Task: estimate the PBE result for ScAlO₃ (scandium orthoaluminate) (space group R3c).
Answer: m_e* 3.27 m_e

Task: estimate the LDA result for wurtzite magnesium selenide (space group P6₃mc) (shear strain of +3.6% between the [0001] and [112̄0] directions).
Answer: m_e* 0.18 m_e

Task: estimate the PBEsol result for an atomically thin sheet of In₅GaTe₂Se₄.
Answer: m_e* 0.17 m_e

Q: What does mBJ give for β-lithium metagallate (-1% isotropic strain within the (010) plane)?
A: The m_e* is 0.52 m_e.

Q: What does PBEsol give for Cs₄RhAuC₄ (space group P3̄m1)?
A: The m_e* is 0.44 m_e.

Task: estimate the r2SCAN result for Zn3S2Se (space group I-4m2) (-0.5% biaxial strain in the (001) plane).
Answer: m_e* 0.17 m_e

Task: estimate the revPBE result for y-YPS (under uniaxial strain of -2% in the [100] direction).
Answer: m_e* 0.49 m_e

Q: What does PBEsol give for ordered In₀.₈Al₀.₂N (space group R3̄m)?
A: The m_e* is 0.11 m_e.

Q: What does revPBE give for RbLiSO (space group P3m1)?
A: The m_e* is 1.01 m_e.

Q: What does PBEsol give for Cd₅HgS₃Se₃ (space group Cm) (+1% isotropic strain within the (001) plane)?
A: The m_e* is 0.05 m_e.

Q: What does r2SCAN give for kyanite (Al2SiO5) (space group P-1) (-1.5% uniaxial strain along [001])?
A: The m_e* is 0.42 m_e.

Q: What does PBE give for Pb3Sn2Se2Te3 (space group I4mm) (+3% uniaxial strain along [110]) (remark: doubtful: the gap is so narrow that the bands may be inverted)?
A: The m_e* is 0.33 m_e.

Q: What does PBEsol give for BaSrZrGeO₆ (space group F4̄3m) (using the BaSrZrSnO₆ cell parameters)?
A: The m_e* is 0.43 m_e.

Q: What does PBEsol give for willemite-II trisilicon tetranitride?
A: The m_e* is 0.60 m_e.
In experiments on Si3N4 (amorphous), the electron mass is 0.5 m_e (film, approximate value).

Task: estimate the PBEsol result for InScAlN₃ (space group P3m1).
Answer: m_e* 0.25 m_e

Q: What does PBE+D3(BJ) give for InGaAl₂O₆ (space group Cm)?
A: The m_e* is 0.31 m_e.

Q: What does AM05 give for ScInAl₂N₄ (space group P4/mmm) (remark: doubtful)?
A: The m_e* is 0.26 m_e.

Q: What does RPBE give for In₂Al₅As₇ (space group I4̄m2)?
A: The m_e* is 0.13 m_e.

Q: What does r2SCAN give for ZrCoP (space group F4̄3m) (remark: doubtful)?
A: The m_e* is 2.54 m_e.

Q: What does SCAN give for Cd₅S₃SeTe (space group Imm2)?
A: The m_e* is 0.11 m_e.

Q: What does PBE give for ordered Sc₀.₈₇₅In₀.₁₂₅N (space group P2/m) (+1.5% isotropic strain within the (001) plane)?
A: The m_e* is 0.27 m_e.

Q: What does r2SCAN give for K₃NbO₈ (space group I4̄2m)?
A: The m_e* is 2.49 m_e.

Task: estimate the PBEsol result for Li₈TiO₆ (space group R3̄) (remark: doubtful).
Answer: m_e* 3.88 m_e

Q: What does PBEsol give for Ga₅AlP₆ (space group C222) (-2.4% isotropic strain within the (001) plane)?
A: The m_e* is 0.33 m_e.